ZnTeMoO6 (P21212), sheet, 1 layer by sX-LDA → ionisation energy 9.0 eV
monoclinic Hg2Mg3STe3Se (Pm) by r2SCANh → calculated band gap 0.3 eV
orthorhombic TaMoSe4 (tantalum molybdenum selenide) (Pmma), two-dimensional (2D) nanosheet, 1-layer slab by r2SCAN+D3(BJ) → formation energy from the elements -0.7 eV atom⁻¹
orthorhombic TiBr2I (Ama2) by r2SCAN+D3(BJ) → mean atomic volume 31 A^3/atom
Lu3TlC (Pm-3m), Cl substituting for C, 1 in 8 by AM05 (remark: doubtful: it includes the strain energy of another functional's geometry) → substitution energy E_sub -0.1 eV
orthorhombic Cu2SiSe3 (Imm2) by r2SCAN+D3(BJ)-ATM → DOS within ~0.2 eV of EF 0.070 states/eV per atom
tetragonal V3Cu2 intermetallic (I4/mmm) by r2SCAN → DOS within ~0.2 eV of EF 0.698 states/eV per atom
monoclinic BaGaSnSb3 (barium gallium tin antimonide) (P2_1/m) by r2SCAN → a-axis length 9.251 Å, cell parameter along the b axis 4.516 Å, cell parameter along the c axis 9.711 Å
Mg2YPt9 (P4/mmm), Ag substituting for Mg, 1 in 4 by r2SCAN → DOS within ~0.4 eV of EF 0.769 states/eV per atom
monoclinic Ag2ZnSiO4 (Pc), substitutional Ni on the Si site (Ni_Si), 1/4 substitution by HSE06 → substitution energy E_sub 8.2 eV
SnGe3SeSTe2 (Pm) by PBEsol → formation energy from the elements -0.2 eV atom⁻¹
monoclinic ZnWO4, substitutional Pt on the Zn site (Pt_Zn), 1/4 substitution by r2SCAN → a-axis length 4.699 Å, cell parameter along the b axis 5.815 Å, cell parameter along the c axis 4.925 Å, mean distance between the dopant and its 6 nearest neighbours 2.146 Å, relative variation of the volume per atom 2.317 %